HSE06 predicts that a complex of a C-for-Si substitution and a Ti-for-Si substitution in beta-N4Si3 (space group P63/m, hexagonal) (charge -3, spin 1/2, about C1 symmetry, nucleus: Si with 4 N at 1.70 to 1.76 Å, 2.95 Å from the atom with the most spin) (remark: the isotropic part lacks core polarization) has a ²⁹Si principal hyperfine coupling constant (smallest in magnitude) of -4.33 MHz, a ²⁹Si A-tensor principal component of second-largest magnitude of -4.58 MHz and a ²⁹Si HF tensor principal value Aii (largest in magnitude) of -7.10 MHz. r²SCAN with a full core hole gives an O atom (neighbours Ga at 1.91 Å (which has 5 O), Ga at 1.92 Å (5 O), Zn at 2.02 Å (5 O); 2.94 Å from the defect) at an O vacancy (charge 0; the missing O was bonded to 2 Ga and 2 Zn; nearest metals Ga at 1.5 Å, Ga at 1.7 Å, Zn at 2.5 Å, Zn at 2.6 Å and Ga at 3.3 Å) in a-GaZnO (Ga:Zn = 5:1) (broadening width 1 eV, energies corrected to reproduce the experimental peak in ZnO) (remark: not checked against measurements; a learned potential made the glass) an O K-edge absorption intensity at the top of peak 1 of 3 (as a cross section) of 1.18 Mb, a X-ray absorption cross-section σ at the 2nd of 3 O K-edge peaks of 0.65 Mb and an absolute height of the 3rd of 3 oxygen K-edge absorption peaks of 0.75 Mb. ωB97M-V//ωB97X-D3(BJ) gives the gas-phase reaction WO2Cl2 + CH3C(O)OH → WO2(CH3C(O)O)Cl + HCl (remark: this method missed its lab check on activation energies; a lower saddle may exist) an enthalpy barrier at 298 K with respect to the free reactants on the singlet potential energy surface of 20.4 kJ/mol. r²SCAN gives a Ga atom (bonded to 4 O; 3.41 Å from the defect) at interstitial H (charge -1; as H on metal; nearest metals Ga at 1.6 Å, Ga at 3.3 Å, Ga at 3.4 Å, Ga at 3.5 Å and Ga at 3.5 Å) in a-GaZnO (Ga:Zn = 2:1) (remark: not checked against measurements; a learned potential made the glass; usually not the lowest form at this charge; without the cell's charged background, about 0.2 eV higher per unit of positive charge; with the core hole its sign may differ) an initial-state contribution to the Ga 1s binding energy shift from the average over Ga atoms in the defect-free film of 0.04 eV and an initial-state Ga 1s core-level binding energy shift relative to the same atom in the defect-free structure of -0.18 eV.